Simulation summary

- palladium in #225, phosphorus interstitial migration, highest saddle point along the three-dimensional migration path, P with 6 Pd in its first coordination shell: DFT-r2SCAN (remark: run without spin, though r2SCAN would give the crystal moments) lower P vibrational frequency ħω normal to the jump path in a rigid host lattice 33 meV, higher vibrational energy ħω of P perpendicular to the migration path (host atoms fixed) 75 meV